DFT results

In-Ga-O in the amorphous phase (In:Ga at. ratio 3:1), O atom (of a hydroxyl; neighbours In at 2.23 Å (which has 6 O), In at 2.25 Å (6 O), In at 2.36 Å (6 O); H at 0.989 Å; 0.99 Å from the defect) at interstitial H (charge +1; as a hydroxyl; nearest metals In at 2.6 Å, In at 2.7 Å, In at 2.8 Å, In at 2.9 Å and In at 3.0 Å), 1 eV broadening, energy scale calibrated to ZnO's measured peak; r2SCAN with half a core hole (remark: such values missed their lab check; a learned potential made the glass; includes a lasting rearrangement of the glass); onset of the O K-edge absorption (where the cross-section reaches 0.25 Mb): 532.94 eV; centroid of the O K-edge absorption (over 528 to 548 eV): 539.90 eV; peak energy of the O K-edge absorption (1st of 2 peaks): 534.7 eV; peak energy of the O K-edge absorption (2nd of 2 peaks): 539.4 eV
gas-phase dissociative electron attachment e⁻ + GeH(vinyl) → Ge(vinyl) + H⁻; B2GP-PLYP-D3(BJ)//ωB97X-D3(BJ) (remark: not checked against measurements); thermochemical threshold energy at 0 K: 2.37 eV
the aqueous cleavage of the Si-Si bond of SiF3-Si(SiH3)3 (a cluster model of silicon) by OH⁻, 3 further explicit waters, etchant at 1 mol/L, associative path; r2SCAN-D4/SMD//B3LYP-D4 (remark: this method missed its lab check; in ωB97M-V/SMD it lies below a neighboring minimum, so is no barrier from that side); Gibbs energy of the third transition state relative to the separated reactants (H transfer, 25 °C): -55.5 kJ/mol
4H-CSi, point defect Ni_C, 4H polytype, quasi-cubic (k) C site, neutral, averaged over directions; r2SCAN + T-matrix and Boltzmann transport (remark: this method missed its lab check); lattice thermal conductivity at 300 K (1e17 defects/cm³): 423 W/(m K); lattice thermal conductivity at 300 K (1e18 defects/cm³): 385 W/(m K); lattice thermal conductivity at 300 K (1e19 defects/cm³): 270 W/(m K); lattice thermal conductivity at 300 K (1e20 defects/cm³): 121 W/(m K)
AlN in P63mc, recoiling Al atom, wurtzite structure, bonded to 4 N, 192-atom cell at 0 K, kicked along [0.91 -0.22 -0.69 -1], 48° from pointing at a bonded neighbour, on a line that passes 0.9 Å from the N atom 4.3 Å ahead; r2SCAN molecular dynamics (remark: not checked against measurements; from the kinematics of one head-on collision with a free atom); minimum Xe ion energy to give the threshold recoil (for any lasting damage): 72.5 eV; minimum electron energy to give the threshold recoil (for any lasting damage): 370 keV
fluorinated α-Al2O3(1-102), with 8.2 terminal F and 8.2 bridging F per nm², etch step *AlF3 + HCl(g) → *AlF3-Cl + H (on 1 O) (HCl splitting its H-Cl bond), 1.22 nm² cell; r2SCAN+rVV10 (remark: a surface atom is also pulled from its site; other bonds change too; the product isn't quite the equation's; the surface is metastable, as it has a lower form); zero-point correction to the reaction energy (from the separated reactants to the product): 0.16 eV
wz-BeO with a cation-site Mg concentration of 4.17%, stress-free, one quasi-random Be46Mg2O48 cell; GGA-PBEsol (remark: not checked against measurements); longitudinal sound speed along c at open circuit: 12.06 km/s
the reaction MoBr2* → MoBr* + Br* on Mo/N-terminated β-Mo2N(001); r2SCAN+rVV10//rev-vdW-DF2 (remark: the same calculation in rev-vdW-DF2 missed its lab check); activation barrier from the adsorbed reactant: 0.33 eV
diamond cubic Si, point defect V_Si, in its lowest form at each charge; HSE (remark: the spin is unsure; it may have changed its form); transition level above the valence band top at +2% biaxial strain in the (001) plane in the most favourable orientation (+1/0): 0.031 eV; transition level above the valence band top at +1% strain under uniaxial stress along [110] in the most favourable orientation (+1/0): 0.117 eV
wurtzite ZnO(0001) capacitor with short-circuited Rh(111) electrodes, 8 cation planes thick, fcc Rh strained to fit the film, abrupt single-domain model; PBEsol with a finer k-mesh on r2SCAN+rVV10 geometries (remark: the same calculation in r2SCAN+rVV10 missed its lab check; carriers spilled into the film in r2SCAN+rVV10, so barriers and fields reflect a pinned band edge, not the interface; includes any change in the interface's bonding); change in the electron barrier on polarization switching (pointing away from the electrode minus toward it): -0.63 eV
Hf in P6₃/mmc, hexagonal, dissolved Cu; optB86b-vdW on r2SCAN geometries (remark: the same calculation in r2SCAN missed its lab check; this route is in doubt); equilibrium activation energy of diffusion as an interstitial, from its most stable site: 2.11 eV
In-Ga-Zn oxide (amorphous, 4:2:3 metal atomic ratio), O atom (bonded to 2 In, 1 Ga and 1 Zn; 3.28 Å from the defect) at interstitial H (charge -1; as a hydroxyl; nearest metals In at 2.3 Å, Zn at 2.5 Å, In at 2.6 Å, Zn at 2.8 Å and In at 2.9 Å); HSE06 on r2SCAN geometries (remark: such values missed their lab check; a learned potential made the glass; metals trap two of the electrons, and in HSE06 such forms are almost never as stable as charge +1; includes a lasting rearrangement of the glass; the sign means little, as η is near 1); quadrupole coupling C_Q of ¹⁷O: -2.22 MHz
single In adatom on suspended graphene containing a H-passivated divacancy, one H on each of its 4 edge atoms; RPBE on r2SCAN+rVV10 geometries (remark: the same calculation in r2SCAN+rVV10 missed its lab check); binding energy (at its deepest site, against the free atom, positive if bound): 0.38 eV; energy relative to the free atom (at the transition state for passing through): 2.87 eV; energy relative to an adatom on the pristine sheet (at its deepest site): -0.01 eV; energy relative to an adatom on the pristine sheet (at the transition state for passing through): 3.24 eV
Ga(C₂H₆O₇P₂)(H₂O)₄⁺ (aq), octahedral, singlet, ligand bound by 2 phosphoryl O, protonated at alcohol O and phosphoryl O ×2; ligand, in any protonation state: 1-hydroxyethane-1,1-diphosphonate; ωB97M-V/SMD//B3LYP-D4 with 12 explicit outer waters; total intrinsic atomic orbital charge on the outer waters: 0.58 e
Mn impurity at the hcp Ru (101̄1)[12̄10] symmetric tilt GB, substituting for Ru, 1.52 solute atoms per nm²; LDA + Landauer transport (remark: the same calculation in r2SCAN missed its lab check on pure metals' clean boundaries; the functionals differ widely on the added resistance; what a magnetic solute adds depends strongly on the functional; the functionals differ on the solute's moment; may not be converged; its magnetic state is unsure); specific resistance of one spin channel alone (spin up): 0.568 fΩ m²; specific resistance of one spin channel alone (spin down): 0.568 fΩ m²
amorphous SiO₂ bearing 4.1 OH per nm², with adsorbed CF₄, coverage 0.69 per nm², intact; r2SCAN+rVV10 (remark: one small patch, and a learned potential made the glass; the surface is metastable, as it has a lower form); deformation energy of the surface: 0.00 eV; deformation energy of the adsorbate: 0.00 eV; interaction energy of the deformed adsorbate and surface: -0.36 eV; nonlocal dispersion term of the adsorption energy: -0.22 eV; zero-point energy change on adsorption: 0.01 eV; highest harmonic wavenumber of the adsorbate: 1242 cm-1
Si vacancy on the Si-terminated C49-ZrSi₂(021) surface, ideal cut; r²SCAN (remark: not checked against measurements; another, rearranged cut of this plane is lower; this ideal face wouldn't be stable in equilibrium); Vineyard attempt frequency (across [100]): 15 THz; magnitude of the saddle's imaginary frequency (across [100]): 1.9 THz
decomposition of the SiCl adsorbate to Cl and Si adatoms on molybdenum (111); RPBE//rev-vdW-DF2 (remark: no saddle was found on the path); energy of the proposed path's top above the adsorbed reactant: 0.00 eV
interstitial O in amorphous In-Ga-Zn oxide (In:Ga:Zn = 5:1:6), at a site where it rests at charge 0 as a peroxide ion, with O bonded to In at 2.20 Å, In at 2.28 Å, In at 2.55 Å, and O bonded to In at 2.23 Å, In at 2.28 Å, Zn at 2.40 Å; DD-PBE0 (remark: a learned potential made the glass; not checked against measurements, and a related check on crystals missed; a single hole may be bound too weakly; one site in one model; includes a lasting rearrangement of the glass); transition level below conduction band (-1/-2): 1.78 eV; transition level above valence band (-1/-2): 1.19 eV
gaseous Al(vinyl)Cl, name: chloro(vinyl)aluminium; binary-encounter-Bethe (BEB) theory on Hartree-Fock orbitals with an ωB97M-V threshold (remark: not checked against measurements); peak total electron-impact ionization cross section: 11.3 Å²; electron energy at the peak of the ionization cross section: 64 eV
Mo atom inserted into amorphous TaC, relaxed from the largest voids, mean over sites; RPBE on r2SCAN geometries (remark: the same calculation in r2SCAN missed its lab check; a learned potential made the glass; a lower path may be missing; the glass settled further at some sites; single hops understate the barrier to diffusion); barrier of the easiest single hop: 1.84 eV; solution energy at the easiest hop's saddle (against bulk Mo): 1.40 eV
substitutional Cu at a top-layer Si site of the Si-terminated NiSi₂(111) surface; BEEF-vdW on rescaled rev-vdW-DF2 geometries (remark: the same calculation in rev-vdW-DF2 missed its lab check on pure metals); substitution energy (Cu taken from solid Cu, Si returned to solid Si): 0.42 eV; segregation energy (from the like site 4.6 Å deep, negative if this site is favored): 0.64 eV
atomic C adlayer on the Sc/Si-terminated ScSi(010) surface (c < a < b), 1.16 nm² cell; r2SCAN+rVV10//rev-vdW-DF2 (remark: not checked against measurements); mean formation energy per adsorbate (0.9 per nm², against CH4(g) and H2(g)): 2.45 eV
substitutional W at the Co site 2.1 Å below the Al/Co-terminated CoAl(110) surface; RPBE on rescaled rev-vdW-DF2 geometries (remark: the same calculation in rev-vdW-DF2 missed its lab check on pure metals); substitution energy (W taken from solid W, Co returned to ferromagnetic solid Co): 1.97 eV; segregation energy (from the like site 4.1 Å deep, negative if this site is favored): -0.89 eV